Computed values

(10-10)-oriented VMoSi surface (P-62m), 23.0 Å thick film | DFT-PBEsol | specific surface energy 2.79 J m-2
(110)-oriented MgIr2In surface (Fm-3m), 11.1 Å thick film | r²SCAN-L (remark: doubtful: it includes the strain energy of another functional's geometry) | specific surface energy 1.64 J m-2
(100)-oriented BaNiZnAs2 surface (I-4m2), 6.1 Å thick film | vdW-DF3-opt1 (remark: doubtful: it includes the strain energy of another functional's geometry) | specific surface energy 0.93 J m-2
(110)-oriented ZrTa2Nb3 surface (P4/mmm), 4.7 Å thick film | DFT-r2SCAN | specific surface energy 2.12 J m-2
(110)-oriented AgBiSF2 surface (Cmcm), 11.0 Å thick film | SevenNet-l3i5 (machine-learned potential) (remark: doubtful: the cells may differ in a second way, such as a distortion that only some of them made, so their differences needn't come from the stated change) | specific surface energy 0.21 J m-2
(100)-oriented SrAg2GaS4 surface (I-42m), 10.1 Å thick film | DFT-r2SCAN (remark: doubtful: the cells may differ in a second way, such as a distortion that only some of them made, so their differences needn't come from the stated change) | specific surface energy 0.47 J m-2
Sr3As2 (Immm), (100) surface, 11.4 Å film | PET-OMAD-S (machine-learned potential) | specific surface energy 0.69 J m-2
(11-20)-oriented Li4SrAs2 surface (R-3m), 8.7 Å thick film | DFT-HSE06 | specific surface energy 0.78 J m-2